| Crystal | Symmetry | Case | Functional | Remark | Result |
|---|---|---|---|---|---|
| reaction Zr(MeCp)2* → Zr(cyclo[C(CH3)CHCCHCH])(MeCp)* + H* on Al-terminated D023-ZrAl3(110) | - | - | harmonic transition-state theory on rev-vdW-DF2 | this method missed its lab check on barriers; an adsorbate's ring lies on the surface, and has nearly left its metal; the barrier may be too low, as DFT didn't follow the whole path | log10 of the backward rate constant in s⁻¹ (300 °C, per site at unit coverages) 3.9 |
| (101) surface of α-cristobalite SiO2 with 4.9 Q³ silanols/nm² | - | band of the O-H stretch of OH bonded to Mg and Si (one mode per cell) at the reacting site after the step Mg-O-H* + HfCl4 → Mg-O-HfCl3* + HCl (earlier: MgCp2 binds at O-H and loses Cp as CpH, then H2O replaces the grafted group's Cp with OH, releasing CpH), simulation cell of 1.6 nm² | PBEsol | not checked against measurements; the product may have lower forms; rough, from few k-points | infrared intensity (per cell, summed over both in-plane directions) 460 km/mol |
| cluster of 4 Sn atoms on Si(111) with each top Si atom bonded to one CH3 | - | lowest in energy among the heaped or upright isomers | r2SCAN+rVV10 | - | shortest Sn-Sn distance within the cluster 2.82 Å; shortest distance to a surface H atom 3.33 Å; net Bader charge on the cluster 0.04 e; net Hirshfeld spin moment on the cluster 0.0 μB; adhesion energy against the free cluster frozen in this shape (positive if bound) 0.31 eV |
| alpha-quartz GeO2 | P3121 | vacancy of Ge next to interstitial H, charge -1, C1 symmetry, local vibrational mode: the highest of 5, mainly a stretch of O-H | r²SCAN | rough, as the stretch pulls hard on its neighbours | harmonic wavenumber 2812 cm-1; harmonic wavenumber (72-site cell, one k-point) 2752 cm-1; harmonic wavenumber (D in place of the defect's H) 2056 cm-1; harmonic wavenumber (¹⁸O in place of ¹⁶O at an O 1.02 Å from the defect's H) 2802 cm-1 |
| gaseous Ge(NMe2)2 | - | name: bis(dimethylamido)germanium | binary-encounter-Bethe (BEB) theory on G0W0 levels//ωB97X-D3(BJ) | not checked against measurements | total electron-impact ionization cross section at 8 eV 0.0186 Å²; total electron-impact ionization cross section at 10 eV 0.739 Å²; total electron-impact ionization cross section at 12 eV 1.84 Å²; total electron-impact ionization cross section at 15 eV 3.97 Å²; total electron-impact ionization cross section at 20 eV 8.67 Å²; total electron-impact ionization cross section at 30 eV 15.3 Å² |
| MFM capacitor at 0 V (ferroelectric: tetragonal P4mm PbZr0.5Ti0.5O3 (001), both electrodes: Rh (001)) | - | film of 17 cation planes with (Zr,Ti)O2 termination, ordered alloy, fcc Rh strained to match the film, sharp interfaces with a single domain | TASK on r2SCAN+rVV10 geometries | the same calculation in HSE06 missed its lab check; the electrode is strained by up to 6.0% | electron barrier (interface that the polarization points away from) 1.74 eV; electron barrier (interface that the polarization points toward) 0.63 eV; hole barrier (interface that the polarization points away from) 1.67 eV; hole barrier (interface that the polarization points toward) 2.79 eV |
| product complex formed when Sc(N(CH3)2)3 is silylated by SiH4 in the gas phase to Sc(N(CH3)2)2(SiH3) and HN(CH3)2 | - | total electron spin 0 | ωB97X-D3(BJ) | - | H-N distance (bond that the reaction forms) 1.02 Å; H-N Mayer bond order (bond that the reaction forms) 0.94 |
| monoclinic HfO2 | P21/c | Lu on Hf's site next to Ti on Hf's site, charge +1, spin 1, about C1 symmetry, nucleus: O with 1 Ti at 1.82 Å, 1 Hf at 2.20 Å and 1 Lu at 2.26 Å, 2.59 Å from the atom with the most spin | HSE06 | - | isotropic ¹⁷O hyperfine coupling a -6.86 MHz; axial ¹⁷O hyperfine coupling b (A∥ = a + 2b) -7.04 MHz; quadrupole coupling eQVzz/h of ¹⁷O -1.86 MHz; field-gradient asymmetry η 0.79; net spin on the atom (in its Voronoi cell) 0.085 electrons; net s spin on the atom (in its PAW sphere) 0.002 electrons |
| (0001) face of bare cobalt | - | ordered monolayer of the sulfonic acid C6H6O3S (R-SO3H → RSO3* + ½ H2, R = phenyl), surface density 3.17 molecules per nm², 1 in each cell | rev-vdW-DF2 | this kind of calculation missed its lab check; such tilts were far too large | tilt of the tails from the surface normal 64 degrees |
| clean (110) surface of molybdenum | - | C atom (in CH3Si; bonded to 3 H and Si) of reacted SiMeCl3 (split into CH3Si (on Mo) and 3 × Cl (on Mo)), adsorption density 0.89 nm⁻² | PBEsol ΔSCF on r2SCAN+rVV10 geometries | not checked against measurements; other products may be lower | core-level C 1s binding-energy shift (relative to C bonded to 3 H and Si in gaseous SiMeCl3, after adding the adsorbate-free surface's work function) -2.08 eV |
| HfZrO4 (HZO) | Pc, No. 7 | complex of O-site N and O-site N, polar orthorhombic phase, Hf and Zr in alternate (001) planes, charge +3, spin 1/2, on the O site with 2 Hf and 1 Zr at a mean 2.11 Å and the O site with 2 Hf and 2 Zr at a mean 2.19 Å, about C1 symmetry, nucleus: Zr with 5 O at 1.97 to 2.20 Å and 2 N at 2.26 to 2.42 Å, 2.42 Å from the atom with the most spin | PBEsol on HSE06 geometries | the isotropic part lacks core polarization | axial ⁹¹Zr hyperfine coupling b (A∥ = a + 2b) -8.00 MHz |
| 4H-silicon carbide | P63mc, No. 186 | complex of a Si-on-C antisite and Si-site Ti, most favourable atomic arrangement for each defect charge | HSE06 | not checked against measurements | transition level above valence band (+1/0) 0.72 eV; pressure coefficient of the transition level's height above the valence band (+1/0) 5 meV/GPa; pressure coefficient of the transition level's depth below the conduction band (+1/0) -3 meV/GPa |
| threefold-coordinated In atom (two As neighbors, one O neighbor, one dangling bond) near the HfO2/In-terminated InAs(001) interface | - | 0.3 Å into the InAs from interface 1, the upper cation-terminated (001) face of InAs against HfO2, total charge 0, reaction: In• + H2 → In-H + H | r2SCAN+rVV10 | one path at one site in one model; an end point may not be fully relaxed; not checked against measurements | reaction energy from separated reactants to separated products 1.98 eV |
| post-reactive complex for MoO2F2 + TiCl4 → MoO2ClF + TiCl3F (ligand exchange, gas phase) | - | total electron spin 0 | PW6B95-D3(BJ)//ωB97X-D3(BJ) | not checked against measurements | enthalpy at 298 K relative to the separated reactants -35.4 kJ/mol |
| A-type lanthana | - | La-site Ge, charge -2, spin 1/2, about C1 symmetry, nucleus: Ge with 2 O at 1.94 to 1.98 Å and 1 La at 3.25 Å, part of the defect and with the most spin | HSE06 | this charge is never the stable one; the sign means little, as η is near 1 | quadrupole coupling eQVzz/h of ⁷³Ge 47.4 MHz; field-gradient asymmetry η 0.99 |
| third transition state in the aqueous cleavage of the Si-N bond of Si(OSiH3)2(NH2)-NHSiH3 (a cluster model of silicon oxynitride) by HO2⁻ (keeping its O-O bond) | - | 3 further explicit waters, etchant at 1 mol/L, associative path; at this point: Si-N breaks | ωB97M-V/SMD//B3LYP-D4 | - | Si-N Wiberg bond order (bond to the leaving group) 0.16; intrinsic atomic orbital charge on the central Si 1.82 e; intrinsic atomic orbital charge on the leaving N -1.02 e |
| a-SiOₓ (x = 1.75, Si40O70 model) | - | reaction Si-Si + H2 → Si-H + H-Si of one molecule with one Si-Si bond, mean value for 2 representative bonds | rev-vdW-DF2 on r2SCAN+rVV10 geometries | the same calculation in r2SCAN+rVV10 missed its lab check on reaction energies; the glass is a bond-switching model; many such bonds gave no path | reaction energy (from the free gas and the empty glass, negative if favourable) 0.45 eV |
| zinc-blende GaAs | F-43m | Ga on As's site next to Si on As's site, in its lowest form at each charge | DD-r2SCAN | the spin is unsure | transition level above valence band (0/-1) 0.34 eV; pressure coefficient of the transition level's height above the valence band (0/-1) 1 meV/GPa; pressure coefficient of the transition level's depth below the conduction band (0/-1) 113 meV/GPa |
| MgO | Fm-3m | Sn on Mg's site, net spin 1 μB at charge +1 and 0 μB at charge 0 | HSE06 + one-dimensional multiphonon theory | one charge is never the lowest (negative U); such values missed their lab check badly, and real capture can be far faster | direct multiphonon capture cross-section at 300 K (electron capture at charge +1) 7.9e-14 cm²; direct multiphonon capture cross-section at 150 K (electron capture at charge +1) 1.3e-13 cm²; direct multiphonon capture cross-section at 450 K (electron capture at charge +1) 7.5e-14 cm²; direct multiphonon capture coefficient at 300 K (electron capture at charge +1) 1.6e-06 cm³/s; activation energy of the capture cross-section near 300 K (electron capture at charge +1) -0.01 eV |
| Al4Sb3As | P-43m | Au on Al's site, an ordered alloy | HSE06 | - | zero phonon line (hole capture at charge -2) 0.89 eV; relaxation energy (hole capture at charge -2) 0.12 eV; mean phonon energy (hole capture at charge -2) 27 meV; lower bound on the Huang Rhys factor (hole capture at charge -2) 4.5; classical barrier to nonradiative capture (hole capture at charge -2) 1.23 eV; emission peak if radiative (hole capture at charge -2) 0.77 eV |
| zirconium interstitial in amorphous Ni50Ta50 | - | initially placed in the largest voids and relaxed, averaged over sites | r²SCAN | a learned potential made the glass | Bader charge of Zr (at rest) 1.22 e; Bader volume of Zr (at rest) 13.6 Å³; magnetic moment of Zr (at rest) 0 μB; distance from Zr to its nearest atom (at rest) 2.52 Å |
| V_O near the a-HfO2/1L-WSe2 interface | - | site in the amorphous HfO2 film, 4.6 Å off interface 1, CN = 4 (Hf) | r2SCAN+rVV10 | one site in one model; one charge is only metastable; a lower structure may be missing; the same calculation in HSE06 missed its lab check | transition level above valence band of monolayer WSe2 (+2/+1) 1.68 eV; transition level above valence band of monolayer WSe2 (+2/0) 1.50 eV |
| H-covered Ge(001)-2×1 | - | reaction H* + H* → H2(g) (recombinative desorption) at facing atoms of two dimer rows (Ge-H and Sn-H), surface supercell of 2.56 nm² | HSE06-D3(BJ)//r2SCAN+rVV10 | not checked against measurements | reaction energy (to the separated products) 1.42 eV; reaction energy (to the adsorbed products, before desorption) 1.34 eV; desorption energy of the gaseous product 0.07 eV |
| an extra C atom in amorphous Ir45Ta55 | - | in one cell, at the most stable site, with nearby atoms Ta 2.09, Ta 2.11, Ta 2.16, Ta 2.20, Ta 2.27, Ta 2.34 Å away | r²SCAN | a learned potential made the glass | vibrational frequency of C in the fixed host (lowest of three modes) 518 cm⁻¹; vibrational frequency of C in the fixed host (middle of three modes) 586 cm⁻¹; vibrational frequency of C in the fixed host (highest of three modes) 749 cm⁻¹ |
| layered hexagonal (held flat) AlN with Be on 4.17% of the cation sites and Zr on 4.17% of the cation sites | - | stress-free, one quasi-random Al44Be2Zr2N48 cell | PBEsol | the same calculation in HSE06 missed its lab check | computed band gap (counting any defect levels) 2.66 eV |
| Cl-substituted ZnSe (F-43m, Se-site dopant fraction 6.25%, dopant concentration 1.4×10²¹ cm⁻³) | - | periodically repeated neutral dopants, lattice constants fixed at the undoped r2SCAN values, no SOC | TASK on r2SCAN geometries | the same calculation in HSE06 missed its lab check | computed change in the band gap (undoped host with as many electrons in jellium) -0.075 eV |
| amorphous Ga-Zn-O with Ga:Zn = 1:5 | - | O atom (bonded to 4 Zn at 1.91 to 2.05 Å), pristine, quenched model 7 | r²SCAN | such values missed their lab check; a learned potential made the glass | quadrupole coupling C_Q of ¹⁷O -2.14 MHz; field-gradient asymmetry η 0.72 |
| a-In–Ga–Zn–O with cation ratio In:Ga:Zn = 4:2:3 | - | O atom (bonded to 3 In and 1 Zn; 2.56 Å from the defect) at an O vacancy with one H 2.2 Å away (charge -1; as H on metal; the missing O was bonded to 1 In, 1 Ga and 2 Zn; the metals nearest to the vacant site are Zn at 1.4 Å, Ga at 1.5 Å, Zn at 2.0 Å, In at 2.4 Å and Zn at 3.4 Å) | r²SCAN | not checked against measurements; a learned potential made the glass; it may ionize in a larger cell; metals trap two of the electrons, and in HSE06 such forms are almost never as stable as charge +1; without the cell's charged background, about 0.2 eV higher per unit of positive charge; with the core hole its sign may differ | initial-state O 1s binding-energy shift (relative to its element's mean in the defect-free film) 0.42 eV; initial-state O 1s binding-energy shift (relative to the same atom without the defect) -0.09 eV |
| C adatom sitting over a second-layer C, with a dangling bond and three Si back-bonds, near the SiO2 interface on polar 4H-SiC faces | - | 0.5 Å into the amorphous SiO2 from interface 1, the Si face, (0001), of 4H-SiC against SiO2, total charge 0, reaction: among the atoms of C• + H2O, a step that breaks Si-C and O-H and forms C-H | RPBE | one path at one site in one model; the start is hardly a minimum; not checked against measurements | reaction energy (final less initial state) -2.98 eV |
| short-circuited W(110)/ZrO2(001)/W(110) capacitor with a polar Pca2_1 film | - | 8 cation planes thick, bcc W strained to fit the film, abrupt single-domain model, polarization counted from cubic fluorite, with 1/2 O removed for each outermost cation at its top interface, polarized toward the top interface, at the interface that the polarization points away from | r2SCAN+rVV10 | not checked against measurements | distance from the film's outermost cations to the electrode's first plane 2.78 Å; buckling of the electrode's first plane 0.23 Å; Bader charge of the nearer half of the electrode 2.96 e/nm²; mean Bader charge of the film's outermost O -1.26 e; greatest height of the film's O beyond its outermost cations 1.38 Å |
| OsAl | Pm-3m, No. 221 | Os-site Mo | r²SCAN | - | Bader charge of Mo -0.11 e; magnetic moment of Mo 0 μB; relaxation volume 4.0 Å³; shortest Mo-Os distance 2.60 Å; shortest Mo-Al distance 2.65 Å |
| amorphous In-Ga-Zn oxide (In:Ga:Zn = 1:3:2) | - | O atom (neighbours Ga at 1.94 Å (which has 4 O), Zn at 1.98 Å (4 O), Ga at 1.99 Å (6 O); 2.19 Å from the defect) at an O vacancy (charge 0; the missing O was bonded to 3 Ga; nearest metals Ga at 1.6 Å, Ga at 2.5 Å, Zn at 2.6 Å, Ga at 2.6 Å and Ga at 3.3 Å) | r²SCAN | not checked against measurements; a learned potential made the glass; with the core hole its sign may differ | initial-state O 1s binding-energy shift (relative to its element's mean in the defect-free film) 0.18 eV; initial-state O 1s binding-energy shift (relative to the same atom without the defect) 0.73 eV |